Simulation summary

| Formula | Space group | Theory | Result |
|---|---|---|---|
| Au$_2$AgGe | P4/mmm, #123 | r²SCAN | ρ × λ (worst axis) 12.8 ×10⁻¹⁶ Ω m² |
| Sr$_6$Br$_7$Cl$_5$ | Amm2, #38 | r²SCAN+rVV10 | energy separation between the two highest valence bands 0.15 eV |
| AgFe$_2$F$_8$ | C2/m, #12 | r²SCAN+U | DOS effective mass m$_d$* of the conduction band 5.9 m0; conduction band effective density of states N$_c$ at 300 K 3.6e+20 per cm³; CB1–CB2 separation within the CBM spin channel 1.87 eV; hole effective mass 5.5 m0; m$_h$* (DOS) 12 m0; effective density of states at the valence band edge at 300 K 1.1e+21 per cm³ |
| Pt9GaSn2 | P4/mmm | r²SCAN | nearest-neighbour bond length d(Pt–Ga) 2.76 Å; Pt–Pt nearest-neighbor distance 2.76 Å; nearest-neighbour bond length d(Pt–Sn) 2.82 Å |